Computed values

According to transition-state theory on HSE06-D3(BJ)//r2SCAN+rVV10 with a CCSD(T) cluster correction, the etch step (*Ge)SiH2Cl + HF(g) + H2O(g) → *GeH + H2O(g) + SiH2ClF(g) (HF breaking the last Si-Ge back bond, with H2O as the proton's relay) on Ge(111) surface with each topmost Ge atom bonded to one H atom (cell area 1.25 nm²) (remark: r2SCAN+rVV10 missed its lab check on barriers) has a log₁₀[k(25 °C)/s⁻¹] for reaction from the adsorbed complex of -8.8, a log₁₀[k(250 °C)/s⁻¹] for reaction from the adsorbed complex of -1.1 and a log₁₀[k(600 °C)/s⁻¹] for reaction from the adsorbed complex of 2.9.